{"formula": "an isolated pair of neutral C and Te atoms", "case": "lowest electronic state found, the interaction energy over the bare nuclei's repulsion", "xc": "scalar-relativistic r2SCAN", "remark": "not checked against measurements", "screening function at an interatomic distance of 1.6 Å": -0.000917, "screening function at an interatomic distance of 1.8 Å": -0.00185}
{"formula": "CH2C(CH2)NC(CH3)NCCH2 adsorbed on Ni-terminated δ-Ni2Si(100) (axes b < a < c)", "xc": "rev-vdW-DF2", "remark": "this method missed its lab check", "formation energy (gas-phase references: CH4, NH3, H2) [eV]": 7.45}
{"formula": "gas-phase reaction Ti(CH3CH(CH3)O)4 → TiH(CH3CH(CH3)O)3 + CH3C(CH3)O", "xc": "r2SCAN-D4//PBE0-D3(BJ)", "remark": "the same calculation in ωB97M-V missed its lab check on main-group barriers; the saddle lies below the separated products", "enthalpy barrier at 298 K for one step [kJ/mol]": 188.1}
{"formula": "amorphous InGaZnO4", "case": "O atom (bonded to 1 In and 3 Zn at 1.96 to 2.09 Å), no defects, quench #5", "xc": "LAK on r2SCAN geometries", "remark": "such values missed their lab check; a learned potential made the glass", "C_Q(¹⁷O) [MHz]": -2.30}
{"formula": "amorphous SiO2 with 4.1 OH/nm²", "case": "reaction [C4H10O2Si]H* + HfCl4 → [C4H10O2Si]HfCl3* + HCl at a full inhibitor layer of butyltrihydroxysilane (bound by Si(nBu)(OH)3 + H* → SiC4H11O2* + H2O; 2.8 per nm²), less one molecule per cell,, cell footprint 1.45 nm²", "xc": "ωB97M-V//r2SCAN+rVV10", "remark": "not checked against measurements; one patch of a glass that a learned potential made; the slab has a lower form", "E_TS − E(separated reactants) [eV]": -0.97, "surface reaction barrier starting from the adsorbed state [eV]": 0.79, "final-state energy with products adsorbed, relative to reactants at infinite separation [eV]": -1.17, "reaction energy between isolated reactants and isolated products [eV]": -0.81}
{"formula": "gaseous C6H5I", "case": "name: iodobenzene", "xc": "r2SCAN-D4//ωB97X-D3(BJ)", "adiabatic ionization energy [eV]": 8.43}
{"formula": "the reaction cyclo[CH2CH2CH2CHCH]* → cyclo[CH2CH2CHCHCH]* + H* on Si-terminated C54-TiSi2(111)", "xc": "harmonic transition-state theory on RPBE//rev-vdW-DF2", "remark": "the reactant is unbound in this method, so this means little", "log10(k_1/s⁻¹), forward step, T = 200 °C": 4.0, "log10(k_1/s⁻¹), forward step, T = 300 °C": 5.7, "log10(k_1/s⁻¹), forward step, T = 400 °C": 6.9}
{"formula": "all-amorphous HfO2-on-InGaZnO4 stack", "case": "O atom (bonded to 1 In at 2.10 Å and 2 Hf at 2.14 to 2.25 Å; 0.4 Å into the amorphous InGaZnO4 from the interface) in a stack", "xc": "HSE06", "remark": "one small model of the interface", "q_IAO(O) in the ground state [e]": -0.88}
{"formula": "bond scission of adsorbed SiH2 that gives SiH* and H* on cobalt (0001)", "xc": "RPBE//rev-vdW-DF2", "remark": "not checked against measurements", "surface reaction energy ΔE, each adsorbate in its own cell [eV]": -0.21}
{"formula": "crystalline InGaZnO4 (R3m) at a substitutional Hf doping level of 3.1×10²¹/cm³ (Zn-site fraction 25%)", "case": "crystalline, separate Ga and Zn layers, periodic dopants (q = 0), undoped r2SCAN cell, w/o SOC", "xc": "HSE06 on r2SCAN geometries", "remark": "not checked against measurements", "band velocity at E_F normalised to the undoped value after correction for band folding by the dopant array": 1.05, "spectral weight of the unfolded band at the Fermi surface [%]": 93, "proportion of the band's wavefunction weight on Hf sites at E = E_F [%]": 2.5, "site-projected band weight at the Fermi surface (replaced atom, before doping) [%]": 2.0}
{"formula": "CdTe", "sg": "F-43m", "case": "slip by 1/2[1-10] on (111), in the shuffle set", "xc": "HSE06 on r2SCAN geometries", "remark": "not checked against measurements", "γ_us (normal and lateral relaxation) [mJ/m²]": 447}
{"formula": "the gas-phase dissociative ionization e⁻ + RuF2(OH) → RuF2⁺ + OH + 2 e⁻", "xc": "B2GP-PLYP-D3(BJ)//ωB97X-D3(BJ)", "remark": "not checked against measurements", "thermochemical onset at 0 K [eV]": 12.79}
{"formula": "acid dissociation [Ga(C2H6O7P2)(OH)(H2O)3] ⇌ [Ga(C2H5O7P2)(OH)(H2O)2]⁻ + H2O + H⁺ in aqueous solution", "case": "ligand, in any protonation state: 1-hydroxyethane-1,1-diphosphonate", "xc": "ωB97M-V/C-PCM//B3LYP-D4 with no outer waters and a literature proton hydration energy", "remark": "the same calculation in ωB97M-V/SMD missed its lab check", "pK_a at 25 °C": -0.2}
{"formula": "[ZnF(H2O)5]+ in aqueous media", "case": "octahedral, spin multiplicity 1", "xc": "ωB97M-V/SMD//B3LYP-D4 with 12 explicit outer waters", "total IAO charge of the explicit outer hydration shell [e]": 0.31}
{"formula": "clean tungsten (110) surface", "case": "reaction MoO2Cl2 → MoO2Cl* + Cl* at a full inhibitor layer of aniline (bound by aniline → C6H6N* + ½ H2; 2.0 per nm²), less one molecule per cell,, 1.48 nm² periodic slab, gas held at 10 Pa", "xc": "transition-state theory on optB88-vdW//r2SCAN+rVV10", "remark": "not checked against measurements; an unconfirmed saddle; the product can fall back, so it assumes a further step that takes 1 s; with estimated vibrations", "log10 of the site-normalised net rate (s⁻¹) at 250 °C, parallel reactions not considered": 3.6, "log10 of the site-normalised net rate (s⁻¹) at 400 °C, parallel reactions not considered": 2.9, "log10 of the site-normalised net rate (s⁻¹) at 550 °C, parallel reactions not considered": 2.4}
{"formula": "Al(CH3CH(CH2)CH3)3F* → Al(CH3CH(CH2)CH3)2F* + CH3CH(CH2)CH3* on the Al-terminated Al3Ti(110) surface", "xc": "harmonic transition-state theory on RPBE//rev-vdW-DF2", "remark": "an earlier saddle may be higher; only an estimate, as no saddle converged", "log10(k_1/s⁻¹), forward step, T = 200 °C": 9.4, "log10(k_1/s⁻¹), forward step, T = 300 °C": 10.1, "log10(k_1/s⁻¹), forward step, T = 400 °C": 10.6, "log10(k_rev/s⁻¹) at 300 °C, per site at unit coverages": 8.0}
{"formula": "h-BN-like bulk Al0.75Sc0.25N (layers kept flat) with 4.17% cation-site Zn and 4.17% anion-site O substitution", "case": "no applied stress, one SQS realization with cell contents Al34Sc12Zn2N46O2", "xc": "PBEsol", "remark": "not checked against measurements", "cell length a [Å]": 3.404, "c lattice parameter [Å]": 4.260}
{"formula": "gaseous SnEt2⁺", "case": "doublet, cation of: diethyltin", "xc": "ωB97X-D3(BJ)", "zero-point energy [eV]": 3.519}
{"formula": "the gas-phase reaction BH2(SiH3) → BH(SiH3) + H", "xc": "ωB97M(2)//PBE0-D3(BJ)", "remark": "not checked against measurements", "BDE at 298 K [kJ/mol]": 424.6}
{"formula": "Al3 Sc1", "sg": "Pm-3m", "case": "sulfur interstitial defect (S_i), p(S2) = 1 bar, compound formation neglected", "xc": "PBEsol on rescaled r2SCAN geometries", "remark": "not checked against measurements", "log10 of the sulfur solubility (atoms per host atom) at 100 °C": -21.3, "log10 of the sulfur solubility (atoms per host atom) at 400 °C": -13.6, "log10 of the sulfur solubility (atoms per host atom) at 800 °C": -10.0}
{"formula": "tungstenite (WS2)", "sg": "P6_3/mmc", "case": "sulfur vacancy complexed with nitrogen at the sulfur position (V_S–N_S), 2H polytype, at the measured lattice, charge -1, atom: N with 3 W at 1.99 to 2.05 Å, part of the defect", "xc": "r2SCAN ΔSCF", "remark": "such values missed their lab check", "N 1s XPS chemical shift vs. N on the S site (q = -1) [eV]": 0.13, "initial-state component of the N 1s XPS chemical shift, referenced to nitrogen substituting for sulfur in the -1 charge state [eV]": 0.17, "final-state relaxation contribution to the N 1s BE shift (reference: N on the S sublattice at charge -1) [eV]": -0.04}
{"formula": "aqueous-phase Si-N cleavage by HF + AcOH in Si(NHSiH3)2(OH)-NHSiH3 (SiN cluster model)", "case": "1 M pre-complexed etchant, +3 explicit H2O, associative route", "xc": "r2SCAN-D4/SMD//B3LYP-D4", "remark": "this method missed its lab check", "Gibbs free energy of the reactant complex relative to the separated reactants at 25 °C [kJ/mol]": 16.6, "G_rel of the 1st TS (forming Si–F bond, 25 °C, zero at separated reactants) [kJ/mol]": 32.9, "free energy of the adduct intermediate relative to the isolated reactants at 25 °C [kJ/mol]": -12.3, "Gibbs energy at 25 °C of the second transition state, where the silicon–nitrogen bond breaks, referenced to infinitely separated reactants [kJ/mol]": -9.8, "Gibbs energy ΔG of the post-reactive complex relative to the reactants at infinite separation (25 °C) [kJ/mol]": -35.6}
{"formula": "initially bare Al(110), after adsorbing 17.8 Cl per nm²", "case": "removal of one surface atom as AlCl3(g), 0.90 nm² cell", "xc": "r2SCAN+rVV10", "remark": "not checked against measurements; a rebuilt layer, which a real surface needn't reach; an upper bound", "removal energy of the most easily removed site found, with surface species providing any ligands [eV]": 0.82}
{"formula": "CH3OH on the Al-terminated (100) surface of RuAl", "xc": "rev-vdW-DF2", "closest O(ads)–Al(surf) contact [Å]": 2.03, "r(C–H) within the adsorbate [Å]": 1.10, "r(C–O) within the adsorbate [Å]": 1.45, "r(O–H) within the adsorbate [Å]": 0.99}